tetragonal MgIn₂GeN₄ (I-42m), Li interstitial (Liᵢ)
functional: r2SCAN
relaxation volume Ω_rel of an interstitial lithium atom: 9.7 Å³
change in total cell magnetisation on addition of one lithium atom: 0.00 Bohr magnetons

trigonal Cd₅Te₄Se (P3m1), Li interstitial (Liᵢ)
functional: r2SCAN
relaxation volume Ω_rel of an interstitial lithium atom: 18.4 Å³
change in total cell magnetisation on addition of one lithium atom: 0.00 Bohr magnetons